DFT results

| crystal | space group | case | theory | remark | result |
|---|---|---|---|---|---|
| bare Ru(0001) | - | ordered monolayer of the sulfonic acid C18H38O3S (R-SO3H → RSO3* + ½ H2, R = octadecyl), 3.17 molecules per nm², 1 per cell | r2SCAN+rVV10 on rev-vdW-DF2 geometries | not checked against measurements | reaction energy per molecule relative to the uncoated surface and gas-phase molecules (negative = favorable) -3.48 eV; work function of the unfunctionalized surface 5.16 eV |
| 10-cation-layer rutile (P42/mnm) TiO2(101) slab in vacuum | - | bare | one-shot HSE06 on r2SCAN+rVV10 orbitals and geometries | this method missed its lab check; the k-mesh can miss a band edge | ionisation energy from the bulk band edge (mean of both faces) 7.59 eV |
| YF3(010) | - | reaction Y(acac)* + F* + Hacac(g) → Y(acac)2* + HF(g) at a top Y atom (originally bonded to 8 F), 1.66 nm² cell | HSE06-D3(BJ)//r2SCAN+rVV10 | not checked against measurements; a state may be metastable | ligand-uptake reaction energy 0.03 eV |
| oxygen vacancy near the a-SiO2/a-InGaZnO4 interface | - | 0.1 Å into the amorphous SiO2 from interface 2, at a site bonded to 2 In + 1 Si, Fermi level at the VBM of amorphous InGaZnO4, against O2 molecules | HSE06 hybrid DFT | one site in one model; not checked against measurements | formation energy, charge state +1 3.36 eV; formation energy, charge state 0 4.68 eV |
| a-In–Ga–Zn–O with cation ratio In:Ga:Zn = 2:1:1 | - | In atom (bonded to 5 O and 1 H; to 6 O without the defect; 2.09 Å from the defect) at interstitial H (charge -1; as H on metal; nearest metals Zn at 1.6 Å, In at 2.1 Å, Ga at 2.7 Å, Zn at 2.8 Å and In at 3.2 Å) | r2SCAN meta-GGA | such values missed their lab check, which had only other elements; a learned potential made the glass; usually not the lowest form at this charge; the sign means little, as η is near 1 | ¹¹⁵In quadrupole coupling C_Q (eQV_zz/h) -210 MHz; η (EFG) 0.90 |
| amorphous In-Zn mixed oxide with a molar In-to-Zn ratio of 1:2 | - | O atom (bonded to 1 In and 2 Zn; 3.59 Å from the defect) at interstitial H (charge -1; as H on metal; nearest metals Zn at 1.6 Å, In at 1.9 Å, Zn at 2.7 Å, Zn at 2.8 Å and Zn at 2.8 Å) | r2SCAN meta-GGA | such values missed their lab check; a learned potential made the glass; the structure isn't a minimum in HSE06; usually not the lowest form at this charge; the sign means little, as η is near 1 | NQCC C_Q for ¹⁷O -1.86 MHz; η (EFG) 0.96 |
| amorphous Ga-Zn mixed oxide with a molar Ga-to-Zn ratio of 5:1 | - | O atom (bonded to 3 Ga and 1 Zn at 1.92 to 2.03 Å), defect-free, quenched sample 1 | LAK on r2SCAN geometries | such values missed their lab check; a learned potential made the glass | NQCC C_Q for ¹⁷O 1.52 MHz |
| diamond cubic silicon | Fd-3m, cubic | zinc–vacancy pair, charge -2, spin 1, about C3v symmetry, nucleus: Si with 4 Si at 2.36 to 2.37 Å, 3.98 Å from the atom with the most spin, mean of 6 alike | r2SCAN on HSE06 geometries | - | integrated spin magnetization in the atom's Voronoi volume 0.029 electrons |
| AlN with 50% cation-site Y doping in the layered-hexagonal (h-BN-type) phase, layers held planar | - | stress-free, one quasi-random Al24Y24N48 cell | r2SCAN meta-GGA | not checked against measurements | cell parameter a 3.646 angstrom; unit-cell edge c 4.711 angstrom |
| CH3C(CH2)O* dissociation to CH3C(CH)O* + H* at the (111) surface of copper | - | - | optB88-vdW//rev-vdW-DF2 | not checked against measurements | reaction energy for separately adsorbed reactants and products 0.45 eV |
| zincblende indium phosphide | - | vacant phosphorus site, net spin 1 μB at charge +2 and 0 μB at charge +1 | r2SCAN meta-GGA | one charge is never the lowest (negative U); one charge would lose its carrier to a band; this method missed its lab check | (2+/1+) thermodynamic transition level above the valence band edge -0.20 eV; (2+/1+) thermodynamic transition level below the conduction band edge 1.23 eV |
| gaseous AlCl(NMe2) | - | name: chloro(dimethylamido)aluminium | binary-encounter-Bethe (BEB) theory on Hartree-Fock orbitals with an ωB97M-V threshold | not checked against measurements | electron-impact total ionization cross section (TICS) at 8 eV 0.00345 Å²; electron-impact total ionization cross section (TICS) at 10 eV 0.397 Å²; electron-impact total ionization cross section (TICS) at 12 eV 0.977 Å²; electron-impact total ionization cross section (TICS) at 15 eV 2.38 Å²; electron-impact total ionization cross section (TICS) at 20 eV 5.51 Å²; electron-impact total ionization cross section (TICS) at 30 eV 9.82 Å² |